{"compound": "Cu₇Ag (110) surface", "space_group": "#47", "method": "r²SCAN", "electron work function [eV]": 4.7}
{"compound": "MgPd₄Al₃ (101) surface", "space_group": "#139", "method": "r²SCAN", "electron work function [eV]": 4.0}
{"compound": "V3W", "space_group": "Pm-3n", "system": "(321) surface", "method": "r²SCAN", "electron work function [eV]": 4.0}
{"compound": "Pd₂H₃ (101̄4) surface", "space_group": "#167", "method": "r²SCAN", "electron work function [eV]": 5.2}
{"compound": "ScAg₃ (101) surface", "space_group": "#139", "method": "r²SCAN", "electron work function [eV]": 4.2}
{"compound": "RuPt (001) surface", "space_group": "#129", "method": "r²SCAN", "electron work function [eV]": 5.4}
{"compound": "Pt₅Si₃ (102̄) surface", "space_group": "#12", "method": "r²SCAN", "electron work function [eV]": 5.1}
{"compound": "Co₃Sn₂Ge (0001) surface", "space_group": "#191", "method": "r²SCAN", "electron work function [eV]": 4.6}